| Formula | Space group | Method | Density [g/cm3] | Energy above the lowest-energy combination of other phases [meV/atom] | Crystal binding energy relative to isolated atoms [eV atom⁻¹] | Electronic density of states at the Fermi level N(E_F) [per eV per atom] |
|---|---|---|---|---|---|---|
| Mo1 V1 Zr1 | #74 | PBE | 7.55 | -41 | 6.08 | 1.20 |